Calculated properties

gaseous YI2 by PBE0-D3(BJ) -> coordination bond length Y-I, central atom to ligand 2.793 Å, IAO atomic charge at the Y center 0.72 e, Bader partial charge on the Y centre 1.38 e